At the HSE06 with spin-orbit coupling level, CuKTe [P6₃/mmc] shows a calculated bandgap of 1.6 eV.

According to a learned potential, harmonic, on a structure that the potential relaxed and DFT didn't, SrCaPb2O6 [R3] has a wavenumber of the lowest-lying q = 0 optical phonon computed with an ML potential (negative for an unstable mode) of 103 cm⁻¹, a highest zone-centre mode wavenumber from an ML force field neglecting LO/TO splitting of 583 cm⁻¹, a lowest phonon frequency at cell-doubling wavevectors from a machine-learning potential (negative if imaginary) of 45 cm⁻¹, a most negative phonon frequency (MLIP, 0 if no imaginary modes) of 0 cm⁻¹, an upper limit of the phonon spectrum predicted by an ML potential of 598 cm⁻¹ and an average vibrational frequency calculated with a machine-learned force field of 300 cm⁻¹.

According to r²SCAN+U, a (112̄6) slab of CaCrTiP₃O₁₂ [R3c] (remark: perhaps lowered by a distortion) has a surface energy σ of 1.0 J/m².

According to DFT-r2SCAN, Zr₇Ca₂O₁₆ [P1̄] has a volume per atom of 12 Å3/atom.

According to r²SCAN+U, NiPd4O5 [Ama2] has a site magnetic moment (max.) of 1.59 μB, a spontaneous magnetization of 0.00 T and a magnetic energy difference ΔE = E_other − EFM (lowest-energy other order) of -4 meV per magnetic atom.

According to r²SCAN+rVV10, antiperovskite SnBa₃O [Pm3̄m] has an E_form of -1.7 eV per atom.

At the DFT-HSE06 level, MgCs₂H₂F₂ [I4/mmm] shows an E_form of -1.7 eV per atom.

At the DFT-r2SCAN level, a (110) slab of half-Heusler NiScSb [F4̄3m] (nonmagnetic calculation) shows a surface energy σ of 1.5 J/m².

According to DFT-r2SCAN, a (101̄) slab of InPbCaNaSe₄ [C2/c] has a surface energy σ of 0.3 J/m².

At the phonons alone in r²SCAN, at 300 K level, Be₂Ti₅B₈ [Cmmm] shows a r2SCAN electron mean free path at 300 K, including any spin-orbit correction of 13.6 nm and a ρph(300 K) of 16.41 μΩ·cm.

According to DFT-r2SCAN, Rh₂KAs₂ [I4/mmm] has a volume per atom of 21 Å3/atom.

At the DFT-HSE06 level, 8H-silicon carbide [P6₃mc] shows a calculated minimum vertical gap between the valence and conduction bands of 3.85 eV. As measured, SiC (cubic, F-43m) has a smallest direct gap of 6.0 eV (300 K).

At the DFT-r2SCAN level, RhBO3 [P63/m] shows a calculated bandgap of 1.3 eV.

According to DFT-r2SCAN, Pd₃Hf₄Se [Amm2] has a volume per atom of 18 Å3/atom.

At the DFT-r2SCAN level, HfNiNa₂O₄ [P2/m] shows a volume per atom of 11 Å3/atom.

At the DFT-r2SCAN level, a (001) slab of SmPN₂ [Pmmn] (remark: 4f levels left out) shows a valence band maximum below the vacuum level of 5.2 eV.